DFT results

Compound; Symmetry; Functional; Result
BaCu8Zn4; I4/mmm; r²SCAN; "Ba 5p electron count per atom (filled states) 6.0; Ba 5p-band center vs. E_F (occupied states) -13.33 eV; Cu 3d electron count per atom (filled states) 9.8; Cu 3d-band center vs. E_F (occupied states) -3.07 eV; Zn 3d electron count per atom (filled states) 10; Zn 3d-band center vs. E_F (occupied states) -7.68 eV"
orthorhombic MgMnO3; Pnma; HSE; calculated lowest direct bandgap 2.72 eV